DFT-PBEsol run on Ti3Ag (Pm-3n) (remark: without LO-TO splitting) finished: highest-frequency Γ mode without LO–TO splitting = 300 cm⁻¹
WC run on In2GaAlSb3P (Cm) (remark: doubtful: it includes the strain energy of another functional's geometry) finished: formation energy = -0.1 eV atom⁻¹
DFT-PBEsol run on TiIr₂Al (No. 225) finished: formation energy = -0.9 eV atom⁻¹
PET-OMAD-S (machine-learned potential) run on MgGa₂GeN₄ (No. 121) finished: K_0 = 166 GPa